compound  system  functional  remark  log10 of the number of barrier crossings per second per free site from the gas at 1 Torr, 400 °C  log10 of the number of barrier crossings per second per free site from the gas at 1 Torr, 600 °C  log10 of the number of barrier crossings per second per free site from the gas at 1 Torr, 800 °C  log10 of the number of barrier crossings per second per free site from the gas at 1 Torr, 1000 °C  log10 of the rate constant in s⁻¹ from the adsorbed state at 400 °C  log10 of the rate constant in s⁻¹ from the adsorbed state at 600 °C
otherwise H-covered Si(001) with a (2×1) reconstruction  reaction Si2H6(g) → Si2H5* + H* (dissociative adsorption) at the two atoms of one dimer (bare Si and bare Si), surface cell area 2.36 nm²  transition-state theory on HSE06-D3(BJ)//r²SCAN+rVV10 with a CCSD(T) cluster correction  r2SCAN+rVV10 missed its lab check on barriers  2.5  2.4  2.3  2.3  10.5  10.9